{"formula": "gas-phase dissociative ionization e⁻ + Ir(EtCp)(C2H4)2 → Ir(C2H4)2 + EtCp⁺ + 2 e⁻", "xc": "r2SCAN-D4//ωB97X-D3(BJ)", "remark": "not checked against measurements; a ground state's spin is unsure", "thermochemical threshold at 0 K [eV]": 11.35}
{"formula": "the gas-phase ion-pair formation e⁻ + CH3Br → CH2Br⁺ + H⁻ + e⁻", "xc": "r2SCAN-D4//ωB97X-D3(BJ)", "remark": "not checked against measurements", "thermochemical threshold at 0 K [eV]": 12.15}
{"formula": "gas-phase dissociative ionization e⁻ + tBuCl → CH3CCl(CH2)CH3⁺ (rearranged) + H + 2 e⁻", "case": "parent molecule: tert-butyl chloride", "xc": "PBE0-D3(BJ)//ωB97X-D3(BJ)", "thermochemical threshold at 0 K [eV]": 11.10}
{"formula": "gas-phase electron-impact dissociative ionization AsH2(CF3) + e⁻ → AsH(CF3)⁺ (rearranged) + H + 2e⁻", "xc": "r2SCAN-D4//ωB97X-D3(BJ)", "remark": "not checked against measurements", "thermochemical threshold at 0 K [eV]": 11.89}
{"formula": "the gas-phase dissociative electron attachment e⁻ + SnClBr2 → SnClBr⁻ + Br", "xc": "ωB97M-V//ωB97X-D3(BJ)", "remark": "not checked against measurements", "thermochemical threshold at 0 K [eV]": -0.34}
{"formula": "polar dissociation of an isolated SiOBr molecule to SiO⁺ and Br⁻ by electron impact", "xc": "r2SCAN-D4//ωB97X-D3(BJ)", "remark": "not checked against measurements", "thermochemical threshold at 0 K [eV]": 9.62}
{"formula": "gas-phase dissociative electron attachment e⁻ + Ta(NtBu)(NMe2)2 → Ta(NtBu)(NMe2) + NMe2⁻", "xc": "B2GP-PLYP-D3(BJ)//ωB97X-D3(BJ)", "remark": "not checked against measurements", "thermochemical threshold at 0 K [eV]": 3.50}
{"formula": "gas-phase DEA reaction e⁻ + VBr → V + Br⁻", "xc": "PBE0-D3(BJ)//ωB97X-D3(BJ)", "remark": "not checked against measurements; a ground state's spin is unsure", "thermochemical threshold at 0 K [eV]": 0.83}
{"formula": "gas-phase dissociative electron attachment e⁻ + AlMe(nBu) → Al(nBu) + CH3⁻", "xc": "r2SCAN-D4//ωB97X-D3(BJ)", "remark": "not checked against measurements", "thermochemical threshold at 0 K [eV]": 2.20}
{"formula": "gas-phase dissociative ionization e⁻ + GeH2MeCl → GeHMeCl⁺ + H + 2 e⁻", "xc": "r2SCAN-D4//ωB97X-D3(BJ)", "remark": "not checked against measurements", "thermochemical threshold at 0 K [eV]": 10.89}
{"formula": "the gas-phase dissociative ionization e⁻ + SiHFBrI → SiHFI + Br⁺ + 2 e⁻", "xc": "ωB97M-V//ωB97X-D3(BJ)", "remark": "not checked against measurements", "thermochemical threshold at 0 K [eV]": 15.69}
{"formula": "e + BBr3(pyridine) → BBr2(pyridine) + Br⁻ (dissociative attachment, gas phase)", "case": "py: pyridine", "xc": "PBE0-D3(BJ)//ωB97X-D3(BJ)", "remark": "not checked against measurements", "thermochemical threshold at 0 K [eV]": -0.35}